First-principles data

TiPd2Cu (P4/mmm) / DFT-r2SCAN / ⟨q_Bader⟩(Ti) 1.56 e / ⟨q_Bader⟩(Pd) -0.80 e / ⟨q_Bader⟩(Cu) 0.04 e
barium monoferrite (BaFe2S4) (I4/m, No. 87) / DFT-r2SCAN / ⟨q_Bader⟩(Ba) 1.59 e / ⟨q_Bader⟩(Fe) 1.07 e / ⟨q_Bader⟩(S) -0.93 e
RuZn15 (P-6m2, No. 187) / DFT-r2SCAN / ⟨q_Bader⟩(Ru) -0.63 e / ⟨q_Bader⟩(Zn) 0.04 e
Pd6Al5 (Immm, No. 71) / DFT-r2SCAN / ⟨q_Bader⟩(Pd) -1.54 e / ⟨q_Bader⟩(Al) 1.85 e
Sr2YTaO6 (P21/c) / DFT-r2SCAN / ⟨q_Bader⟩(Sr) 1.62 e / ⟨q_Bader⟩(Y) 2.21 e / ⟨q_Bader⟩(Ta) 3.01 e / ⟨q_Bader⟩(O) -1.41 e
YPd8Pt4 (I4/mmm) / DFT-r2SCAN / ⟨q_Bader⟩(Y) 1.96 e / ⟨q_Bader⟩(Pd) -0.08 e / ⟨q_Bader⟩(Pt) -0.33 e
Ca3GdSb3 (Cc, No. 9) / r²SCAN+rVV10 / ⟨q_Bader⟩(Ca) 1.38 e / ⟨q_Bader⟩(Gd) 1.57 e / ⟨q_Bader⟩(Sb) -1.91 e
RbHg2 (Imma, No. 74) / DFT-r2SCAN / ⟨q_Bader⟩(Rb) 0.73 e / ⟨q_Bader⟩(Hg) -0.37 e